DFT results

| Crystal | Functional | d_reactant(P-N), leaving ligand [Å] | Total bond order to the leaving ligand (Wiberg-Mayer analysis) | Inverse compliance constant of the breaking bond [N/m] | QTAIM charge of the leaving ligand in the reactant [e] | Electronic dissociation energy to unrelaxed fragments [kJ mol⁻¹] |
|---|---|---|---|---|---|---|
| gas-phase reaction PH2(NH2) → PH2 + NH2 | PBE0-D3(BJ) | 1.703 | 0.98 | 339 | -0.69 | 337 |